DFT (PBE) predicts that Al3AsP2 (Pmn2_1) has an incompressibility of 77 GPa.

MEAM (force field) predicts that Cu (Fm-3m) has an incompressibility of 142 GPa. In the lab, it shows a bulk modulus of 138 GPa (293 K).

DFT (PBE) gives Al2GaLi3O6 (C2/m) an incompressibility of 135 GPa.

MACE-MPA-0 (machine-learned potential) gives YScTa2O8 (P2) an incompressibility of 145 GPa.

MACE-MPA-0 (machine-learned potential) predicts that GeO8SiSnZr (Imm2) has an incompressibility of 187 GPa.

MACE-MPA-0 (machine-learned potential) gives BOS2Sc (Cc) an incompressibility of 93 GPa.

PET-OMat-S (machine-learned potential) predicts that GaGe2V (P3m1) has an incompressibility of 60 GPa.

WC predicts that CaOPbSr2 (P4/mmm) has an incompressibility of 52 GPa.

revPBE+D3(BJ) predicts that zinc blende indium monoantimonide has an incompressibility of 45 GPa. In experiments on it, the bulk modulus is 47 GPa (zincblende).

r2SCAN meta-GGA gives AgCu3OS (R3m) an incompressibility of 61 GPa.

Stillinger-Weber (force field) gives Zn6SeSTe4 (C222) an incompressibility of 71 GPa.

PET-OMat-S (machine-learned potential) predicts that Al7AsP3Sb3 (P1) has an incompressibility of 64 GPa.